Calculated properties

According to r2SCAN, amorphous lanthanum aluminum zirconium hafnium oxide (Al/(La+Al+Zr+Hf) = 0.15, Zr/(La+Al+Zr+Hf) = 0.06, Hf/(La+Al+Zr+Hf) = 0.05) (remark: a learned potential made the glass) has a static dielectric constant of 26.3. At the r2SCAN level, amorphous Si$_{0.542}$C$_{0.458}$:H (28 at.% H, ρ = 1.916 g/cm³) (remark: a learned potential made the glass) shows a static dielectric constant of 6.85. According to r2SCAN, amorphous Al71B29 oxide (remark: a learned potential made the glass) has a static dielectric constant of 7.06. At the r2SCAN level, amorphous As31Sb29Se40 (remark: a learned potential made the glass) shows a static dielectric constant of 22.1. According to r2SCAN, amorphous titanium hafnium niobium oxide (Hf/(Ti+Hf+Nb) = 0.19, Nb/(Ti+Hf+Nb) = 0.15) (remark: a learned potential made the glass) has a static dielectric constant of 27.9. According to r2SCAN, amorphous Hf50Pb50 oxide (remark: a learned potential made the glass) has a static dielectric constant of 22.1. According to r2SCAN, amorphous indium aluminum tin oxide (Al/(In+Al+Sn) = 0.24, Sn/(In+Al+Sn) = 0.24) (remark: a learned potential made the glass) has a static dielectric constant of 15.2. At the r2SCAN level, amorphous Se-Ge-Te (34 at.% Ge and 24 at.% Te, balance Se) (remark: a learned potential made the glass) shows a static dielectric constant of 12.5.